With r2SCAN, we obtain for a Ga atom (bonded to 4 O; 3.46 Å from the defect) at an O vacancy (charge +2; the missing O was bonded to 2 In, 1 Ga and 1 Zn; nearest metals In at 2.3 Å, In at 2.6 Å, Zn at 2.7 Å, Ga at 2.7 Å and In at 3.4 Å) in amorphous In-Ga-Zn oxide (In:Ga:Zn = 2:3:1) (remark: such values missed their lab check; a learned potential made the glass) a quadrupole coupling C_Q of ⁷¹Ga of 12.7 MHz and a field-gradient asymmetry η of 0.76.

With B3LYP-D4/C-PCM, we obtain for the Zr–O bond-breaking step in the wet etching of ZrO$_{2}$ (modeled by the Zr(OH)$_{3}$-OZr(OH)$_{3}$ cluster) by CH3COOH(aq) (plus 3 explicit H2O, etchant conc. 1 M, route beginning with attachment of the incoming group to the metal) (remark: this method missed its lab check; the metal has fewer neighbors than in many solids, so may react far more easily than its film; the metal may hold too few waters; ωB97M-V's barriers on metals are below measured ones; forms with a further bridge, which can be much lower, were left out) a Gibbs energy rise at 25 °C (between the two points that set ωB97M-V's barrier) of 47.0 kJ/mol.

With rev-vdW-DF2, we obtain for the band of the Hf-N stretch of NH bonded to Hf and Si (one mode per cell) at the reacting site after the step N-H* + Hf(NEtMe)4 → N-Hf(NEtMe)3* + HNEtMe on (NH$_{2}$ + H)/Si(100)-(2×1) with one pair on every dimer and all pairs oriented alike along the row (A$_{cell}$ = 1.2 nm²) (remark: the product may have lower forms) a mean length of the stretching bonds of 2.125 Å.

With rev-vdW-DF2//r2SCAN+rVV10, we obtain for the reaction Te(C2H5)2(g) → TeC2H5* + C2H5* (dissociative adsorption; TeC2H5 goes to the Ga atom and C2H5 to the P atom) at two bonded surface atoms (bare Ga and bare P) on bare GaP (110) surface (lateral cell size 1.25 nm²) (remark: r2SCAN+rVV10 missed its lab check on barriers) an activation barrier (from the adsorbed state) of 1.74 eV, a transition-state energy (relative to the separated reactants) of 0.34 eV and a reverse barrier of 2.14 eV.

With harmonic transition-state theory on optB88-vdW//rev-vdW-DF2, we obtain for the reaction CoCp2* → Co(cyclo[CCHCHCHCH])(Cp)* + H* on Co/Si-terminated CoSi(100) precovered with 6.4 Cl per nm² (lateral cell area: 1.56 nm²) (remark: the same calculation in rev-vdW-DF2 missed its lab check on clean surfaces' barriers; includes a transfer of charge that depends on the cell, and is probably overstated; may be too fast, as any rise to the separated fragments isn't counted) a log10 of the forward rate constant in s⁻¹ (200 °C) of 4.6, a log10 of the forward rate constant in s⁻¹ (300 °C) of 5.9 and a log10 of the forward rate constant in s⁻¹ (400 °C) of 6.8.

With r2SCAN ΔSCF on r2SCAN+rVV10 geometries, we obtain for a surface Hf atom (bonded to 5 F and 2 O, and to C of the adsorbate; 0.8 Å below the adsorbate-free surface's top heavy atom) beside intact adsorbed MgCp2 on fluorinated ($\bar{1}$11) facet of m-HfO$_{2}$ (θ_F = 18.3 nm⁻²) (θ = 0.76 nm⁻²) (remark: its lab check passed, but had no case like this; the surface is metastable, as it has a lower form; partly dissociated, with a bond stretched by over 18%; its calibration, in a metal, may not carry over; a bond of the surface opens; less sure, as electrons probably drifted into a level that the hole pulls down; less sure for a transition metal in a compound) a core-level Hf 4f7/2 binding energy (from the vacuum level of the adsorbate-free surface, calibrated to one measured line) of 25.19 eV.

Calculations on the reaction Al(iPr-amd)(C2H5)2* → Al(C2H5)2* + iPr-amd* on Al/Cu-terminated θ-CuAl2(101) (iPr-amd: N,N'-diisopropylacetamidinate) with RPBE//rev-vdW-DF2 yield an energy of the transition state relative to the gas-phase reactant of 1.20 eV.

Calculations on near-interface Zn_Si in an a-SiO$_{2}$/a-InGaZnO$_{4}$ stack (a-SiO$_{2}$ side, 2.1 Å from interface 2, site with 4 O nearest neighbors) with HSE06 (remark: one site in one model; this method missed its lab check) yield an isotropic O-17 hyperfine coupling of the atom with the most spin (charge state +1) of -48.7 MHz.

Calculations on a ferroelectric Pca2_1 Hf$_{0.5}$Zr$_{0.5}$O$_{2}$(001) film sandwiched between O-terminated RuO$_{2}$(100) electrodes under short-circuit conditions (8 cation planes thick, ordered alloy, rutile RuO2 strained to fit the film, abrupt single-domain model, polarization counted from cubic fluorite, with 1/2 O added and 1/2 H added for each outermost cation at its top interface, polarized away from the top interface) with RPBE on r2SCAN+rVV10 geometries (remark: the same calculation in HSE06 missed its lab check; sensitive to spin; the film became distorted at an interface) yield an electron barrier (interface that the polarization points away from) of 3.46 eV, an electron barrier (interface that the polarization points toward) of 1.95 eV, a hole barrier (interface that the polarization points away from) of 0.70 eV and a hole barrier (interface that the polarization points toward) of 2.21 eV.

Calculations on the gas-phase dissociation Ge(hmds)2⁺ → Ge(hmds) + hmds⁺ (rearranged) (hmds: bis(trimethylsilyl)amido) with ωB97M-V//ωB97X-D3(BJ) (remark: not checked against measurements) yield a dissociation energy at 0 K of 2.01 eV.

Calculations on the reaction Ti(N(CH3)2)4* → Ti(N(CH3)2)3* + N(CH3)2* on Si-terminated C54-TiSi2(111) precovered with 7.7 CH3 per nm² (lateral cell area: 1.82 nm²) with rev-vdW-DF2 (remark: the barrier may be too high, as the path starts above the reactants' lowest state; the surface itself rearranges; the layer rearranges into a higher form than its reference, and a lower one may exist) yield a Ti-N distance in the transition state (breaking bond) of 3.00 Å, a magnitude of the transition state's imaginary frequency (rigid slab) of 52 cm-1, a net Bader charge on the adsorbate in the transition state of -0.23 e and a zero-point correction to the forward barrier of 0.06 eV.

With PBE0-D3(BJ)//ωB97X-D3(BJ), we obtain for the reactant complex of Sb(N(CH$_{3}$)$_{2}$)3 + NH$_{2}$ → Sb(CH$_{3}$NCH$_{2}$)(N(CH$_{3}$)$_{2}$)2 + NH$_{3}$ (gas-phase abstraction) (in the doublet electronic state) (remark: not checked against measurements) an enthalpy at 298 K relative to the separated reactants of -74.5 kJ/mol.

With PBE0-D3(BJ)//ωB97X-D3(BJ), we obtain for the formation of GeCl$_{3}$SiHCl$_{2}$ from GeCl$_{4}$ and SiHCl via gas-phase insertion a reaction enthalpy at 298 K of -251.7 kJ/mol.

With PBEsol on r2SCAN geometries, we obtain for Ga_i in amorphous W$_{64}$B$_{20}$N$_{16}$ (inserted into the largest voids, then relaxed, average over sites) (remark: the same calculation in r2SCAN missed its lab check; a learned potential made the glass; the glass settled further at some sites; other atoms move most in some hops; single hops understate the barrier to diffusion) a barrier of the easiest single hop of 2.56 eV and a solution energy at the easiest hop's saddle (against bulk Ga) of 2.94 eV.

Calculations on the transition state in the aqueous oxidation of the Si-Si bond of SiF-Si at a corner of a ten-atom cage cut from silicon and capped with H, as on a (111) face (a cluster model of silicon) by H2SO5 (3 further explicit waters, etchant at 1 mol/L, its parts already together, one-step oxidation; at this point: 2 Si-O bonds form, Si-Si breaks, O-O breaks and 2 H transfers) with B3LYP-D4/C-PCM yield a Si-Si distance (bond to the leaving group) of 2.422 Å, a magnitude of the imaginary frequency of 443 cm-1, a Si-O distance (forming bond) of 1.827 Å and an angle between the forming bond and the bond to the leaving group of 76 degrees.

Calculations on a Si atom (in C3H9Si; bonded to 3 C, and to O of the surface) of reacted SiMe3Cl (split into C3H10OSi (with OH from the slab, with no bond to the surface) and Cl (on Ga)) on GaN(10$\bar{1}$0) with one OH on each surface Ga atom and one H on each surface N atom (θ = 1.01 nm⁻²) with HSE06 ΔSCF on r2SCAN+rVV10 geometries (remark: its lab check passed, but had no case like this; other products may be lower) yield a core-level Si 2p3/2 binding energy (from the vacuum level of the adsorbate-free surface, calibrated to one measured line) of 105.36 eV.

With optB88-vdW//rev-vdW-DF2, we obtain for adsorbed Al(CH$_{3}$)$_{3}$I on the Al/Cu-terminated (001) facet of the η2 phase of CuAl (lattice parameters a > c > b) (remark: the same calculation in rev-vdW-DF2 missed its lab check) a formation energy (against Al(s), CH4(g), HI(g) and H2(g)) of -1.06 eV.

With HSE06+rVV10 on r2SCAN+rVV10 geometries, we obtain for single Ca atom on freestanding pristine monolayer GaS (remark: not checked against measurements) a barrier to pass through the sheet from where it lands of 2.45 eV.

With r2SCAN, we obtain for a Ga atom (bonded to 6 O; to 5 O without the defect; 3.86 Å from the defect) at an O vacancy holding one H (charge -1; as H on metal; the missing O was bonded to 1 In and 3 Ga; nearest metals Ga at 1.7 Å, Ga at 1.9 Å, Ga at 2.2 Å, In at 2.5 Å and Ga at 3.4 Å) in amorphous ternary oxide containing indium and gallium in a mole ratio of 1 to 2 (remark: not checked against measurements; a learned potential made the glass; it may ionize in a larger cell; metals trap two of the electrons, and in HSE06 such forms are almost never as stable as charge +1; without the cell's charged background, about 0.2 eV higher per unit of positive charge; with the core hole its sign may differ) an initial-state Ga 1s binding-energy shift (relative to its element's mean in the defect-free film) of 0.19 eV and an initial-state Ga 1s binding-energy shift (relative to the same atom without the defect) of -0.01 eV.

Calculations on an O atom (in C5H7CuO2; bonded to C and Cu) of the adsorbed product of the step Cu(acac)2 → Cu(acac)* + acac* on bare (110)-oriented tungsten surface (θ = 0.88 nm⁻²) with PBEsol ΔSCF on r2SCAN+rVV10 geometries (remark: not checked against measurements; the product may have lower forms) yield a core-level O 1s binding-energy shift (relative to O bonded to 2 H in gaseous H2O, after adding the adsorbate-free surface's work function) of -3.62 eV.

With HISS + one-dimensional multiphonon theory with HSE06 coupling, we obtain for Cu$_{\mathrm{Sn}}$ in cassiterite (tin(IV) oxide) (spin magnetic moments of 2 and 1 μB in charge states -1 and -2, respectively) (remark: depends on where the coupling is taken; such values missed their lab check badly, and real capture can be far faster) a direct multiphonon capture cross-section at 300 K (electron capture at charge -1) of 7.2e-21 cm².

Calculations on the ligand transfer O* + TaF5 → O-TaF4* + F*, which hands F to a top Zn atom (originally bonded to 3 O) on adsorbate-free wurtzite ZnO(10$\bar{1}$0) (A = 1.34 nm² per surface cell) with rev-vdW-DF2//r2SCAN+rVV10 (remark: not checked against measurements) yield an adsorption energy before reaction (negative if bound) of -2.45 eV, a reaction energy (from the separated reactants to the product) of -1.59 eV and a reaction energy (from the separated reactants to the product, at the best site found) of -2.07 eV.

With PBEsol on r2SCAN geometries, we obtain for Au migration by the interstitial mechanism in NbSi2 (P6222) (remark: not checked against measurements) a migration barrier (in all three dimensions) of 1.04 eV and a solution energy at the highest saddle (against bulk Au) of 5.11 eV.

Calculations on an extra W atom in amorphous Si2N2O (charge +3, Fermi level at mid-gap, mean over cells' lowest sites) with DD-PBE0 on r2SCAN geometries (remark: not checked against measurements; a learned potential made the glass; the guest binds to a flaw of the glass in some cells) yield a solution energy (against a free W atom) of -0.70 eV.

With HISS, we obtain for W on Ge's site in diamond-cubic Ge (Fd-3m) (net spin 2 μB at charge 0 and 1 μB at charge -1) (remark: the spin is unsure; such values missed their lab check) a vertical photoionization energy (electron release from charge -1) of 0.16 eV, a vertical emission energy if radiative (hole capture at charge -1) of 0.91 eV and a vertical photoionization energy (hole release from charge 0) of 1.02 eV.

With HSE06-D3(BJ)//r2SCAN+rVV10, we obtain for the etch step (*N)2(*NH)SiF + HF(g) + H2O(g) → (*N)2SiF2···*NH2 + H2O(g) (HF adding across the Si-N back bond (to *NH), with H2O as the proton's relay; biaxially strained by -4%) on β-phase Si$_{3}$N$_{4}$ (0001) surface functionalized with NH$_{2}$ at 6.0 groups/nm² and NH at 6.0 groups/nm² (1.38 nm² slab model) a computed gap of the thin slab with its surface states (before the step) of 4.19 eV, a highest occupied level of the slab (before the step, relative to vacuum) of -4.89 eV and a lowest unoccupied level of the slab (before the step, relative to vacuum) of -0.70 eV.

With PBEsol, we obtain for randomly placed Cu atoms on Co sites in CoSi2 (Fm-3m) (12.1 per 100 lattice sites, or 36% of the Co sites) a typical distance from Cu to the nearest Cu of 3.79 Å, a typical distance from Cu to the nearest Co of 3.78 Å, a typical distance from Cu to the nearest Si of 2.34 Å, a typical distance from Co to the nearest Co of 3.79 Å, a typical distance from Co to the nearest Si of 2.27 Å and a typical distance from Si to the nearest Si of 2.61 Å.

Calculations on a near-interface Si dangling bond with three Si back-bonds at Al$_{2}$O$_{3}$/Si(001) (0.5 Å into the Si from interface 2, the lower (001) face of Si against Al2O3, total charge 0, reaction: among the atoms of Si• + HCl, a step that breaks O-H) with LC-ωPBE (remark: one path at one site in one model; a more direct path may be much lower; an end point may not be fully relaxed; more than one step, with one saddle converged; the path dips below its end; not checked against measurements) yield a reverse barrier of 0.47 eV.

With r2SCAN+rVV10//rev-vdW-DF2, we obtain for the reaction CH$_{2}$C(O)CHCC* + O* → CHC(O)CHCC* + OH* on the Rh(100) surface (remark: the same calculation in rev-vdW-DF2 missed its lab check; the barrier may be too low, as DFT didn't follow the whole path) an activation barrier from the separately adsorbed reactants of 1.50 eV.

With r2SCAN, we obtain for a near-interface S–H complex (S on the Si site) in Si$_{4}$O$_{5}$N$_{2}$/Si(001) (distance from interface 1 into the Si: 2.9 Å) (remark: one site in one model; not checked against measurements) a binding energy (positive if bound) relative to interstitial H 5.5 Å into the Si (Fermi level at the VBM of Si) of 1.51 eV, a binding energy (positive if bound) relative to interstitial H 5.5 Å into the Si (Fermi level at mid-gap of Si) of 1.89 eV and a binding energy (positive if bound) relative to interstitial H 5.5 Å into the Si (Fermi level at the CBM of Si) of 1.85 eV.

With HSE06, we obtain for Be$_{\mathrm{B}}$-Si$_{\mathrm{B}}$ in hexagonal boron nitride (at the measured lattice, charge +1, spin 1/2, about C1 symmetry, nucleus: N with 2 B at 1.45 to 1.46 Å and 1 Be at 1.58 Å, with the most spin) a net p spin on the atom (in its PAW sphere) of 0.371 electrons.

With HISS, we obtain for oxygen vacancy with 2 incorporated hydrogen atoms near the interface of amorphous HfO$_{2}$ on amorphous SiO$_{2}$ (a-HfO$_{2}$ side of interface 1, d = 2.7 Å) (remark: one site in one model; shallow levels aren't counted; the passivant doesn't stay bonded at the defect) a stable charge with the Fermi level at the VBM of amorphous HfO2 of 4 e and a stable charge with the Fermi level at the CBM of amorphous HfO2 of -2 e.